Computed values

- TaRuCo₂ in P4/mmm: DFT-PBEsol lowest optical phonon at the zone centre (negative if imaginary) 141.0 cm⁻¹
- SiGe₇ in P4̄3m, +2% biaxial strain in the (110) plane, other dimensions held: DFT-PBEsol lowest optical phonon at the zone centre (negative if imaginary) 75.26 cm⁻¹
- LiAuO in I4/mmm, on the lattice of LiAgO: MACE-MPA-0+D3(BJ) (machine-learned potential) lowest optical phonon at the zone centre (negative if imaginary) 56.50 cm⁻¹
- LiBeAs in P4/nmm, +1.5% biaxial strain in the (110) plane: DFT-PBE lowest optical phonon at the zone centre (negative if imaginary) 108.4 cm⁻¹, mean electronic relative permittivity 9.258, long-wavelength refractive index (mean over directions) 3.043
- Cd₃SeTe₂ in P3̄m1: DFT-PBEsol lowest optical phonon at the zone centre (negative if imaginary) 23.05 cm⁻¹
- ZrS₂ (zirconium disulfide), sheet, +1.5% uniaxial strain along a shortest lattice vector: DFT (LDA) lowest optical phonon at the zone centre (negative if imaginary) 162.2 cm⁻¹
- TiMoN₂ in Pmm2: SevenNet-0 (machine-learned potential) lowest optical phonon at the zone centre (negative if imaginary) 127.9 cm⁻¹
- PbVCSn in Pmm2: DFT-PBE lowest optical phonon at the zone centre (negative if imaginary) -32.44 cm⁻¹